DFT results

[PBEsol] Sc4AlN5 (space group R-3m): lattice constant a = 3.113 angstrom, c = 37.96 angstrom, D_calc = 4.330 g/cm3, avg. NN distance r_NN = 2.188 angstrom
[SevenNet-l3i5 (machine-learned potential)] K3CrF7 (space group P4/mbm): lowest optical phonon frequency at Γ (imaginary shown as negative) = -58.45 1/cm
[MACE-MPA-0 (machine-learned potential)] wolframite-type TaScO4: atomic volume = 12.0 A^3/atom
[r2SCAN] Ca2NbWO6 (space group P4/m), at 8 GPa: lattice constant a = 5.427 angstrom, c = 3.977 angstrom, D_calc = 6.420 g/cm3, avg. NN distance r_NN = 2.073 angstrom, Ca-site bond length averaged over the 12 nearest neighbours = 2.763 angstrom
[PBEsol] Na3P (space group Fm-3m, #225), at the lattice parameters of Na3As: computed E_gap = 0.36 eV
[r2SCAN] WMo2N3 (space group P-3m1), -1% uniaxial strain along [0001]: average transverse strain = 0.289 %
[PET-MAD-S 1.6 (machine-learned potential)] InBNSb (space group P3m1, #156): atomic volume = 17.4 A^3/atom
[PBE+D2] InScY2N4 (space group I-4m2, #119): atomic volume = 13.4 A^3/atom
[PBE+D3(BJ)] zinc-blende BeSe (space group F-43m), -1.2% uniaxial strain along [111]: total (electronic + ionic) dielectric constant = 7.6
[PBE] CaCl2 (space group Fm-3m, #225): computed E_gap = 4.88 eV [experiment: CaCl2 (Pnnm): band gap = 10.5 eV (single crystal, XPS and quantum yield)]
[PBE] alpha-HFeO2, +1.5% equibiaxial strain in (001) (remark: not the ground state): computed E_gap = 0.00 eV
[LDA] SiTa (space group I-4m2, #119): formation energy per atom = 0.11 eV/atom